{"compound": "Sc2C", "space_group": "P-3m1", "system": "(10-10) surface, 8.5 Å film", "method": "DFT-HSE06", "work function [eV]": 2.8}
{"compound": "PdPt3Cu4", "space_group": "Im-3m, cubic", "method": "RPA@r2SCAN", "energy of mixing from PdCu and PtCu in the Pm-3m structure [meV/atom]": -28.74}
{"compound": "MgY4In3", "space_group": "I4/mmm, tetragonal", "system": "(100) face, 10.5 Å film", "method": "DFT-PBEsol", "calculated band gap [eV]": 0.0}
{"compound": "Cu4InSb", "space_group": "F-43m", "system": "neutral Cu-on-In antisite, 24-atom cell", "method": "DFT-r2SCAN", "mean outward shift of the defect site's first shell of neighbours [Å]": -0.082, "largest shift of a host atom [Å]": 0.333}
{"compound": "FeCo3Si4", "space_group": "R3, rhombohedral", "method": "DFT-HSE06", "density of states within about 0.4 eV of the Fermi level [states/eV per atom]": 0.123, "spin polarisation near the Fermi level [%]": 97.43, "largest spin moment on one atom [μB]": 1.102}
{"compound": "Ho2CF2", "space_group": "P-3m1, trigonal", "method": "DFT-HSE06", "calculated band gap [eV]": 1.7}
{"compound": "Ir4Co5", "space_group": "I4/mmm", "method": "DFT-r2SCAN", "magnetic moment [μB per atom]": 1.1}
{"compound": "CaMnF5", "space_group": "C2/c", "system": "Mg substituting for Mn, 1 in 4", "method": "DFT-r2SCAN", "remark": "not the ground state", "net spin moment of the cell [μB]": 11, "largest spin moment on one atom [μB]": 3.190}